Formula  Space group  Case  Functional  Remark  Result  experiment
Si4CGe3  P-4m2  -  rev-vdW-DF2  without LO-TO splitting  highest zone-center phonon frequency 577 cm-1  -
NaLiMgS2  P3m1  -  ωB97X  -  calculated smallest direct gap 8.862 eV  -
SrMgZn2Ga  Imm2  -  DFT-r2SCAN  -  density of states within about 0.2 eV of the Fermi level 0.524 states/eV per atom; Drude plasma energy (mean over directions) 5.598 eV; resistivity times mean free path, ρλ (mean over directions) 11.82 10⁻¹⁶ Ω m²  -
Y2VAsO8  I-4m2  -  mTASK  doubtful  hole mass (harmonic mean over directions) 4.172 m_e  -
Sr3ZnN2O  P4/mmm  lattice parameters set to Ba3ZnN2O values  DFT-PBEsol  -  calculated band gap 0.52 eV  -
Mg2Si  Fm-3m  +3% biaxial strain in the (110) plane  DFT-HSE06  -  calculated band gap 0.39 eV  unstrained Mg2Si (Fm-3m): band gap = 0.8 eV (approximate value)
InGa2B2P5  R3m  at 1.5 GPa  DFT-HSE06  -  calculated smallest direct gap 1.053 eV  -
MgBeSi2As4  I-4  -  PET-OMAD-S (machine-learned potential)  -  elastic constant C44 48.37 GPa; Poisson's ratio (Hill average) 0.273; longitudinal speed of sound in a polycrystal 5.533 km/s; transverse speed of sound in a polycrystal 3.091 km/s; elastic Debye temperature 371.0 K  -
ordered K0.5Rb0.5HI2  I422  -  DFT-r2SCAN  -  mean electron effective mass 0.75 m_e  -
Re3Si4  I4/mmm  lattice parameters set to Mn3Si4 values  PET-OMat-S (machine-learned potential)  -  lowest optical phonon at the zone centre (negative if imaginary) 101.2 cm⁻¹  -
Y4Ti4Sn3Ge  I4mm  -  DFT-PBEsol  -  formation energy -0.62 eV/atom  -
SrYAl4  I-4m2  -  MS-B86bl  -  density of states within about 0.2 eV of the Fermi level 0.633 states/eV per atom  -
ordered Zr0.25Ti0.75N  I4/mmm  -  DFT-r2SCAN  -  volume 10.2 Å³/atom  -
CdAl4P4Te  R3m  -  DFT-PBEsol  -  volume 22.6 Å³/atom  -
GaAl2BP4  P3m1  +1% biaxial strain in the (0001) plane  DFT-r2SCAN  -  energy relative to the unstrained cell 2.378 meV/atom; mean in-plane stress, positive in tension 2.090 GPa  -
TaMoC2  P-6  -  DFT-r2SCAN  -  density 10.85 g/cm³; mean distance to the nearest neighbour 2.109 Å; lattice constant a 5.241 Å; lattice constant c 5.809 Å; mean distance from the Mo site to its 6 nearest neighbours 2.156 Å  -